Calculated properties

Formula  Space group  Functional  Alloy formation enthalpy from the F-43m parent compounds BAs and BSb [meV/atom]
B2SbAs  No. 115  RPA@r2SCAN  51.59
B4Sb3As  No. 215  PET-MAD-S 1.6 (machine-learned potential)  36.16